Simulation summary

F-doped Σ7 (321)[-111] symmetric tilt grain boundary in fcc Rh, energetically preferred site, 0.81 nm² of boundary area per solute atom / r²SCAN / smallest F-Rh spacing around the F solute 2.26 Å / net Bader charge of the F solute -0.69 e / Voronoi cell volume of the F solute 14.6 Å³